Calculated properties

* hexagonal Tl3OAt (space group P63/mmc, No. 194): EV93 electron effective mass 0.26 m₀
* rhombohedral sodium hexachlorozirconate(IV) (Na2ZrCl6) (space group R-3, No. 148): LDA (remark: doubtful) electron effective mass 2.96 m₀
* ZnGeSbP (space group I212121): HISS (remark: doubtful) electron effective mass 0.20 m₀
* KRb5Au2Br4 (space group C2/m): PBEsol (remark: doubtful) electron effective mass 0.77 m₀
* monoclinic ordered WSSe0.5Te0.5 (space group Cm, No. 8), 2D form, 1-layer: MS-B86bl electron effective mass 0.41 m₀
* rhombohedral Cd3PbTa4O14 (space group R-3m, No. 166): r2SCAN electron effective mass 0.71 m₀
* tetragonal CsKHgTe (space group P4222, No. 93): r2SCAN electron effective mass 0.51 m₀
* SnTiO3 (space group P21/m): MS1 (remark: doubtful) electron effective mass 4.23 m₀
* Bi3SbS2Se2Te2 (space group Pm): r²SCAN+D3(BJ) electron effective mass 0.17 m₀
* trigonal LaAlWO6 (space group P312, No. 149): PBEsol electron effective mass 1.17 m₀
* Y2CI2 (space group R-3m), sheet, 1 layer: rSCAN electron effective mass 0.34 m₀
* tetragonal MgZn2SSe2 (space group I-4m2, No. 119): r2SCAN electron effective mass 0.18 m₀
* Ag2InAsSe4 (space group Aem2): PBEsol (remark: doubtful) electron effective mass 0.31 m₀
* monoclinic AgGaP2S6 (space group C2, No. 5), 2D form, number of layers: 2: LDA electron effective mass 0.33 m₀
* orthorhombic ordered MgS0.6Te0.2Se0.2 (space group Imm2, No. 44): optB88-vdW (remark: doubtful) electron effective mass 0.28 m₀
* monoclinic InGa5Te4S2 (space group Cm, No. 8), 2D form, number of layers: 3: BEEF-vdW electron effective mass 0.32 m₀
* tetragonal ordered Rb2S0.5Se0.5 (space group P4/mmm, No. 123): r2SCAN electron effective mass 0.34 m₀
* monoclinic W2MoS4Te2 (space group Cm, No. 8), 2D form, 1-layer: SG4 (remark: doubtful) electron effective mass 0.63 m₀
* tetragonal ordered Sn0.25Si0.75O2 (space group P-4m2, No. 115): HSE06 electron effective mass 0.71 m₀
* monoclinic SnSeO5 (space group C2/c, No. 15): r2SCAN electron effective mass 0.45 m₀
* Hf4Pt4AlInSb2 (space group I-4): r2SCAN electron effective mass 0.75 m₀
* MgZnSn2P4O16 (space group C2/m): r2SCAN electron effective mass 0.49 m₀
* rhombohedral ordered CsRb0.5KLi0.5Bi (space group R3m, No. 160): r2SCAN electron effective mass 0.15 m₀
* monoclinic Sr2CaV2O8 (space group Cm, No. 8): r2SCAN (remark: doubtful) electron effective mass 2.37 m₀
* Ga2TeS (space group C2/m): MGGAC electron effective mass 0.34 m₀
* tetragonal ScCuOS (space group P4/nmm, No. 129): HSE06 electron effective mass 0.45 m₀
* Rb2CdF4 (space group I4/mmm): r²SCAN+rVV10 electron effective mass 0.50 m₀
* monoclinic PbCdSn2S4 (space group Pm, No. 6): r²SCAN+rVV10 (remark: doubtful: the gap is so narrow that the bands may be inverted) electron effective mass 0.22 m₀
* cubic Fr2RbLuF6 (space group Fm-3m, No. 225): HISS electron effective mass 0.42 m₀
* GeAs2 (space group Pbam), sheet, 2 layers: LDA electron effective mass 0.15 m₀
* Cd2Ga8P8SeS (space group Pm): GAM electron effective mass 0.16 m₀
* monoclinic Ba2Sr2PbGeS8 (space group Pm, No. 6): r2SCAN (remark: doubtful) electron effective mass 0.71 m₀